Calculated properties

- rearranged form of hydroxylated hexagonal La2O3(0001), with OH, recoil ejection of OH from the surface, T = 0 K, supercell area 1.20 nm², outward normal recoil of the whole OH species, with its O atom 0.76 Å deeper than the topmost atom and 2 O–La bonds to the surface: r2SCAN mean length of its O-La bonds to the surface (before the kick) 2.46 Å, O-H bond length within the group (before the kick) 0.96 Å, total Bader charge of the group (before the kick) -0.76 e, Bader charge of the kicked O (before the kick) -1.34 e, mean Bader charge of the La bonded to it (before the kick) 2.16 e